At the GGA-PBEsol level, V2MoCr (Fm-3m) shows a lowest Γ-point phonon frequency excluding acoustic modes (imaginary reported as negative) of 244.2 cm^-1.
According to PBEsol+U, ordered Hg0.75Zn0.25S0.25Te0.75 (Amm2) has an atomic volume of 30.3 Å3/atom.
At the PET-MAD-S 1.6 (machine-learned potential) level, TaWInC (P-6m2) (remark: without LO-TO splitting) shows a highest Γ-point phonon frequency of 641 cm^-1.
At the GGA-PBEsol level, Sr2Sn (Fm-3m) shows an elastic constant C44 of 13.65 GPa, a Hill-averaged Poisson ratio of 0.247, an isotropic aggregate VP of 3.508 km/s, an aggregate shear-wave velocity VS of 2.033 km/s and an elastic-constant Debye temperature TD of 194.2 K.
According to LDA, ordered Sn0.5Ge0.5O2 (Pmmm) (uniaxial strain ∥ [100]: +4.5%) (remark: without LO-TO splitting) has a highest Γ-point phonon frequency of 841 cm^-1.
At the LDA level, ScCu2GaO4 (P-3m1) (remark: doubtful: it includes the strain energy of another functional's geometry) shows a formation energy from the elements of -2.12 eV per atom.
At the MACE-MPA-0+D3(BJ) (machine-learned potential) level, Hf2TiGeC4 (P3m1) (remark: doubtful: it relaxed to a cell whose proportions differ from the given one's by over 8%; without LO-TO splitting) shows a highest Γ-point phonon frequency of 631 cm^-1.
According to revTPSS, Ba2ZnH6 (P-3m1) has a formation energy from the elements of -0.43 eV per atom.
According to GGA-PBEsol, CaCl4 (P-1) has an aggregate shear-wave velocity VS of 1.778 km/s and an elastic-constant Debye temperature TD of 199.7 K.
At the HSE06 level, antifluorite dipotassium monoxide shows a calculated Eg^dir of 3.653 eV.
At the EAM (force field) level, MgFePt2 (P4/mmm) ((001)-plane biaxial strain: +0.5%) (remark: doubtful: it relaxed to a cell whose proportions differ from the given one's by over 8%; without LO-TO splitting) shows a highest Γ-point phonon frequency of 261 cm^-1.
At the r²SCAN level, Mg4GeSe5 (I4/m) shows a lowest Γ-point phonon frequency excluding acoustic modes (imaginary reported as negative) of -51.26 cm^-1.
According to r2SCAN+D4, ordered Rb0.5Na0.5Mg0.25Zn0.75P (Fmm2) (remark: doubtful) has a static k value of 13.7.
At the WC level, HfNbCSn (P63mc) shows a calculated energy band gap of 0.00 eV.
According to HSE06, MgYPdGa (F-43m) has a formation energy from the elements of -0.73 eV per atom.
According to LDA, CaMgIn (I4/mmm) has an atomic volume of 26.4 Å3/atom.